Simulation summary

Formula & Space group & Case & Functional & Remark & Result \\
\hline
a-Al$_{2}$O$_{3}$ with an OH site density of 7.2 sites/nm² & - & reaction Mo(C6H6)2 → Mo(C6H6)* + C6H6 at a full inhibitor layer of acetic acid (bound by AcOH + OH* → C2H3O2* + H2O; 5.4 per nm²), simulation cell cross-section 1.11 nm² & HSE06-D3(BJ)//r2SCAN+rVV10 & not checked against measurements; a structure isn't fully relaxed; from a constrained structure, not a true saddle; one patch of a glass that a learned potential made; the reference layer relaxed to a lower form; the slab has a lower form; the true top may be higher & transition-state energy (relative to the separated reactants) 3.69 eV; shift of the transition-state energy by the inhibitor (inhibited less uninhibited surface, each at its best site) 2.88 eV \\
zinc- and tantalum-codoped wurtzite GaN, with 4.17% and 2.08% of cation sites occupied, respectively & - & zero stress, single Ga$_{45}$Zn$_{2}$TaN$_{48}$ SQS, monodomain state & DFT-PBEsol & not checked against measurements & elastic constant C11 333 GPa; elastic constant C12 128 GPa; elastic constant C13 95 GPa; elastic constant C33 364 GPa; elastic constant C44 87 GPa \\
reaction 3 MoO2F2(g) + 4 CH3CH2OH(g) → Mo(s) + 2 MoOF3(g) + 8 CO(g) + 12 H2(g) & - & - & rev-vdW-DF2 & this method missed its lab check, putting depositions too far uphill & electronic reaction energy 16.76 eV; reaction free energy with each gas at 1 bar (200 °C) 4.26 eV; reaction free energy with each gas at 1 bar (300 °C) 2.24 eV; reaction free energy with each gas at 1 bar (400 °C) 0.20 eV \\
α-quartz SiO2(0001) with 9.7 geminal silanols per nm² & - & etch step (*O)2Si(OH)2 + HF(g) → (*O)2SiF(OH) + H2O(g) (HF replacing OH), 1.44 nm² cell & rev-vdW-DF2//r2SCAN+rVV10 & r2SCAN+rVV10 missed its lab check on barriers & activation barrier (from the adsorbed state) 1.02 eV; transition-state energy (relative to the separated reactants) 0.48 eV; reverse barrier (from the adsorbed products) 0.99 eV \\
TiO$_{2}$ & P4$_{2}$/mnm, #136 & slip on (010) with slip vector [001], interplanar spacing 0.90 Å at the slip plane & DFT (r2SCAN) & not checked against measurements; the crystal is soft or unstable, so it depends on the cell's height & unstable stacking fault energy (also relaxed sideways) 1597 mJ/m²; fraction of the slip at the energy's maximum (also relaxed sideways) 0.5 \\
F atom loss from gaseous C$_{2}$F to form C2 & - & parent molecule: fluoroethynyl radical & B2GP-PLYP-D3(BJ)//ωB97X-D3(BJ) & not checked against measurements & bond dissociation energy at 0 K 4.73 eV \\
monoclinic HfO$_{2}$ & P2$_{1}$/c, #14 & $\mathrm{Li_{i}}$ diffusion, path: the lowest for long-range travel within one plane, charge +1 & hybrid DFT (HSE06) & not checked against measurements & migration barrier 1.20 eV; migration volume (positive if pressure raises the barrier) 2.2 Å³; slope of the migration barrier with tensile biaxial strain in the (001) plane -46 meV/%; slope of the migration barrier with tensile strain under uniaxial stress along [100] 25 meV/% \\
amorphous indium gallium zinc oxide with an atomic ratio of In:Ga:Zn = 1:1:4 & - & Zn atom (bonded to 4 O; 3.53 Å from the defect) at interstitial H (charge +1; as a hydroxyl; nearest metals Zn at 2.5 Å, Zn at 2.5 Å, In at 2.6 Å, Zn at 2.7 Å and In at 2.7 Å) & DFT (r2SCAN) & not checked against measurements; a learned potential made the glass; includes a lasting rearrangement of the glass; without the cell's charged background, about 0.2 eV higher per unit of positive charge; with the core hole its sign may differ & initial-state Zn 1s binding-energy shift (relative to its element's mean in the defect-free film) 0.12 eV; initial-state Zn 1s binding-energy shift (relative to the same atom without the defect) 0.01 eV \\
gas-phase dissociation BH(NMe3)⁺ → BH⁺ + NMe3 & - & - & ωB97M-V//ωB97X-D3(BJ) & not checked against measurements & dissociation energy at 0 K 5.09 eV \\
3-layer stack of MoSi2N4 in AbBcBbA BcCaCcB CaAbAaC stacking & - & stacking listed bottom to top, anions in uppercase & rev-vdW-DF2 with spin-orbit coupling & not checked against measurements & share of the conduction band minimum on layer 2 from the bottom 0.00 %; share of the conduction band minimum on layer 3 from the bottom 100 % \\
polar orthorhombic (Pca21) HfO2 with Y on 3.12% of the cation sites and F on 1.56% of the anion sites & - & stress-free, one quasi-random Hf31YO63F cell, uniform polarization reversal through the tetragonal structure & r2SCAN+rVV10 & - & mean travel of the anions relative to the cations 0.566 Å; effective charge of an anion over its travel -1.91 e \\
atomic O adsorbed on β-Si3N4(0001) with 6.0 Cl and 6.0 NH per nm² & - & coverage 0.67 per nm², reacted: OCl (with Cl from the surface, on Si) & rev-vdW-DF2//r2SCAN+rVV10 & not checked against measurements; other products may be lower & reactive adsorption energy from the gas (negative if exothermic) -3.11 eV \\
a-InZnO (In:Zn = 1:1) & - & interstitial H (charge 0; as H on metal; nearest metals Zn at 1.7 Å, In at 2.1 Å, In at 2.4 Å, In at 3.0 Å and In at 3.3 Å) & DFT (r2SCAN) & not checked against measurements; a learned potential made the glass; the structure isn't a minimum in HSE06; this form is never the stable one in HSE06 & standard deviation of the whole ESR pattern from In, Ga and H hyperfine splittings 20.0 mT; standard deviation of the whole ESR pattern from In, Ga and H hyperfine splittings (without the nucleus that adds most) 14.6 mT; participation ratio of the spin (as a share of a cell of about 160 atoms) 0.053 \\
alpha-MoSi2 & I4/mmm & Al on Si's site & DFT-PBEsol & not checked against measurements & relaxation volume 1.9 Å³; slope of the formation energy with tensile biaxial strain in the (001) plane 12 meV/%; slope of the formation energy with tensile strain under uniaxial stress along [100] 4 meV/% \\
dissociative electron ionisation of isolated W(CO)$_{2}$ (products: W(CO), CO⁺, 2 e⁻) & - & - & ωB97M-V//ωB97X-D3(BJ) & not checked against measurements; a ground state's spin is unsure & thermochemical threshold energy at 0 K 16.23 eV \\
H/Si$_{0.5}$Ge$_{0.5}$(100)-(2×1) at a coverage of one H on each dimer atom & - & etch step H(g) → H (on the site's neighbour Si), with none of the surface's bonds parted (the first reaction of H• near the Si-Si back bond of (*Si)2SiH2; once the site has reacted with 1 H2), at a site with one Si that starts bonded to Si at 2.35, Si at 2.36, Si at 2.39 and Ge at 2.41 Å, 1.22 nm² cell & HSE06-D3(BJ)//r2SCAN+rVV10 with a ωB97M-V cluster correction & not checked against measurements; one random arrangement of the alloy & reaction energy (from the separated reactants to the product) -0.59 eV \\